At the r²SCAN level, niobium at the Σ13 (431)[-111] symmetric tilt boundary of body-centered cubic Mo (lowest-energy site, one solute atom per 1.01 nm²) shows a nearest Mo neighbour distance from the Nb solute of 2.71 Å, a Bader charge of solute Nb of 0.78 e and a V_Vor(Nb solute) of 18.2 Å^3.